GLLB-SC gives Mg₃BN₃ (space group P6₃/mmc) a computed band gap of 3.46 eV.
DD-RSH-CAM gives CdCaOS (space group P6₃mc) a computed band gap of 3.61 eV.